DFT results

crystal  case  method  remark  average interatomic distance in the bonds that stretch [Å]
OH-terminated amorphous SiO2 (4.1 OH nm⁻²)  band of the symmetric C-H stretch of CH3 bonded to C (one mode per cell) at the reacting site after the step O-H* + Si(nPr)Cl3 → O-Si(nPr)Cl2* + HCl, supercell cross-section 1.5 nm²  DFT (PBEsol)  one small patch, and a learned potential made the glass; the product may have lower forms  1.103
clean 2×1-reconstructed Si(001) surface  band of the antisymmetric Ge-H stretch of GeH2 bonded to Ge (one mode per cell) at the reacting site after the step Ge2H6(g) → Ge2H5* + H* (at neighbouring atoms of two dimers in one row (bare Si and bare Si)), supercell cross-section 2.4 nm²  DFT (PBEsol)  the product may have lower forms  1.534